First-principles data

r2SCAN run on SrSn4 in Cmcm finished: compression modulus = 45 GPa
r2SCAN run on Sc3BN in Cmcm finished: compression modulus = 125 GPa
r2SCAN run on SrC3Cl in P21/m, No. 11 finished: compression modulus = 100 GPa
r2SCAN run on CoAl5Te3O18 in P42nm finished: compression modulus = 230 GPa
r2SCAN run on TaVIr2Ge2 in P-4m2 finished: compression modulus = 208 GPa
r2SCAN+U run on BaCo(SO4)2 in C2/m finished: compression modulus = 54 GPa
PBEsol run on TaTiBa2O6 in Fm-3m, No. 225 finished: compression modulus = 181 GPa
r2SCAN run on Be4CuPd in F-43m, No. 216 finished: compression modulus = 160 GPa